DFT results

Within MACE-MPA-0 (machine-learned potential), trigonal InAlCu₂O₄ (P3m1) (1/1 SL) is found to have an arithmetic mean of the Voigt and Reuss shear moduli of 13.07 GPa, a Young's modulus (Voigt–Reuss–Hill average) of 37.73 GPa, a C11 of 153.9 GPa, a C12 of 98.74 GPa, a C13 of 85.96 GPa and a C33 of 155.3 GPa.

Within EAM (force field), orthorhombic NiPtCoFe (Pmmm) is found to have an arithmetic mean of the Voigt and Reuss shear moduli of 51.75 GPa, a Young's modulus (Voigt–Reuss–Hill average) of 142.0 GPa and a highest Γ-point phonon frequency of the simulation cell of 277.8 cm^-1.

monoclinic Ni₂PtPdGe₄ (Pm) (1/1 SL) was studied in PET-OMat-S (machine-learned potential), where its arithmetic mean of the Voigt and Reuss shear moduli equals 50.36 GPa, its Young's modulus (Voigt–Reuss–Hill average) equals 133.9 GPa, its highest Γ-point phonon frequency of the simulation cell equals 246.1 cm^-1, its Hill-averaged Poisson ratio equals 0.330, its aggregate compressional wave velocity VP equals 4.520 km s⁻¹ and its transverse wave speed cT in a polycrystalline solid equals 2.279 km s⁻¹.

Within MACE-MPA-0 (machine-learned potential), monoclinic PbSnP₂ (P2/c) (2/2 SL) is found to have an arithmetic mean of the Voigt and Reuss shear moduli of 9.73 GPa, a Young's modulus (Voigt–Reuss–Hill average) of 26.89 GPa, a Hill-averaged Poisson ratio of 0.381, an aggregate compressional wave velocity VP of 2.907 km s⁻¹, a transverse wave speed cT in a polycrystalline solid of 1.274 km s⁻¹ and a Debye temperature from elastic constants of 143.0 K.

orthorhombic Sn₄Cu₂AuPd (Pmm2) (2/2 SL) was studied in PET-MAD-S 1.6 (machine-learned potential), where its arithmetic mean of the Voigt and Reuss shear moduli equals 24.61 GPa and its Young's modulus (Voigt–Reuss–Hill average) equals 67.34 GPa.

Fe2Pt4CuNi (P4/mmm) (1 + 1 superlattice) was studied in EAM (force field) (remark: not the ground state), where its arithmetic mean of the Voigt and Reuss shear moduli equals 54.98 GPa, its Young's modulus (Voigt–Reuss–Hill average) equals 151.6 GPa, its C11 equals 303.8 GPa, its C12 equals 144.5 GPa, its C13 equals 189.7 GPa and its C33 equals 222.1 GPa.

Within SevenNet-0 (machine-learned potential), hexagonal NbTa₂N₃ (P-6) is found to have an arithmetic mean of the Voigt and Reuss shear moduli of 77.58 GPa, a Young's modulus (Voigt–Reuss–Hill average) of 213.8 GPa, a C11 of 341.4 GPa, a C12 of 251.3 GPa, a C13 of 237.1 GPa and a C33 of 543.1 GPa.

tetragonal PbHgCs₂F₆ (P4/mmm) (1/1 SL) was studied in SevenNet-l3i5 (machine-learned potential), where its arithmetic mean of the Voigt and Reuss shear moduli equals 16.66 GPa, its Young's modulus (Voigt–Reuss–Hill average) equals 44.58 GPa, its Hill-averaged Poisson ratio equals 0.338, its aggregate compressional wave velocity VP equals 3.386 km s⁻¹, its transverse wave speed cT in a polycrystalline solid equals 1.675 km s⁻¹ and its Debye temperature from elastic constants equals 199.7 K.